crystal	case	method	remark	NQCC C_Q for ¹⁷O [MHz]	electric field gradient asymmetry parameter
low-density amorphous InGaZnO$_4$ (5.53 g/cm³)	O atom (bonded to 2 In and 1 Zn; 3.54 Å from the defect) at an O vacancy (charge 0; the missing O was bonded to 1 Ga and 3 Zn; nearest metals Zn at 1.7 Å, Ga at 1.8 Å, Zn at 2.2 Å, Zn at 3.3 Å and Zn at 3.5 Å)	r2SCAN	such values missed their lab check; a learned potential made the glass	4.78	0.52